formula; space group; functional; hole effective mass (harmonic mean over directions) [m_0]
BaMg2O3; Immm, no. 71; GGA-PBEsol; 0.866